RPBE ΔSCF on r²SCAN+rVV10 geometries run on bare Rh(111), C atom (in C5H5; bonded to H and 2 C, and to Rh of the surface; one of 5 alike) of reacted RuCp2 (split into C5H5Ru (on Rh) and C5H5 (on Rh)), coverage 1.01 per nm² (remark: its lab check passed, but had no case like this; other products may be lower) finished: C 1s BE (vs. EF, one-point calibration to experiment) = 284.20 eV
r²SCAN+rVV10 run on polar orthorhombic (Pca21) Hf0.5Zr0.5O2 with Gd on 12.5% of the cation sites and F on 6.25% of the anion sites, stress-free, one quasi-random Hf14Zr14Gd4O60F4 cell, uniform polarization reversal through the tetragonal structure (remark: this method missed its lab check; the tetragonal structure is distorted; real films switch at far lower fields) finished: forward-switching intrinsic Ec, from the steepest gradient of the energy–polarization path = 15.4 MV/cm, intrinsic coercive field for backward switching, from the steepest slope of the energy path = 11.8 MV/cm
PBEsol (partly with r²SCAN force constants) + T-matrix and Boltzmann transport run on c-BAs, Ni on the B site, defect charge +1, concentration 1e20 cm⁻³, carrier-phonon scattering not included (remark: the same calculation in r2SCAN missed its lab check on dopants that give free carriers; rough, as its electronic state depends on the k-points; the force constants are rough; sensitive to a small gap between the defect's levels) finished: loss of lattice thermal conductivity (LTC) at room temperature = 93 %, thermal resistivity increment ΔW (300 K) = 10 m K/kW
ωB97M-V//r²SCAN+rVV10 run on (10-10)-oriented LaCl3 surface, reaction La(OH)3* → La vacancy + La(OH)3(g) at a top La atom (originally bonded to 8 Cl), cell area 1.96 nm² (remark: not checked against measurements) finished: desorption energy of the volatile etch product = 6.10 eV